monoclinic La2FeAlO6 in C2/m, +1% biaxial strain in the (001) plane | r2SCAN (remark: doubtful) | directional harmonic mean hole mass ⟨1/m_h*⟩⁻¹: 1.728 mₑ
Al5As4Sb in Imm2 | vdW-DF-cx | calculated minimum direct band gap: 0.949 eV
rhombohedral Ta2W4Mo in R-3m, -2.4% uniaxial strain along [0001] | PBEsol | density of states within about 0.2 eV of the Fermi energy: 0.404 states/eV per atom | strain energy per atom: 9.622 meV atom⁻¹ | applied uniaxial stress (σ > 0 for tension): -8.096 GPa
tetragonal LaPtAsO in P4/nmm | RPA@r²SCAN | E_form: -1.91 eV/atom
CaLaFe4Ge4 in P4/mmm | r2SCAN | cell length a: 4.032 Å | length of lattice vector c: 10.95 Å | theoretical density: 6.463 g/cc | avg. NN distance r_NN: 2.599 Å
MgGe2 in P6/mmm | r2SCAN | density of states within about 0.2 eV of the Fermi energy: 0.377 states/eV per atom | Fermi velocity averaged over the Fermi surface: 11.84 10⁵ m/s | energy per atom referenced to the R-3m structure: 199.6 meV atom⁻¹
tetragonal Ba2CoPtN in P4/mmm, on the lattice of Ca2CoPtN | PBEsol+DMFT | largest long-lived d-shell local moment in the paramagnetic state: 1.262 μ_B | maximum instantaneous local moment of a d shell: 1.759 μ_B | QP mass enhancement: 4.123
YNi2Ga in P63/mmc | BEEF-vdW | calculated energy band gap: 0.00 eV
orthorhombic MnRh5Ga6 in Immm | PBEsol | E_form: -0.60 eV/atom
monoclinic Ba2Zn2PBiO in Cm | HSE06 | calculated energy band gap: 0.78 eV
trigonal Ba3SrFe2Se9 in P3m1, at 6 GPa | HSE06 (remark: not the ground state; doubtful: the cell's symmetry or starting geometry may have kept it from a lower structure) | density of states within about 0.4 eV of the Fermi energy: 0.437 states/eV per atom | degree of spin polarisation around E_F: -4.48 % | largest single-site spin moment (m_max): 3.679 μ_B
tetragonal Co4Ga3Sn in P4/mmm, +1.5% uniaxial strain along [100] | PBEsol | density of states within about 0.2 eV of the Fermi energy: 0.705 states/eV per atom | strain energy per atom: 1.500 meV atom⁻¹ | applied uniaxial stress (σ > 0 for tension): 2.016 GPa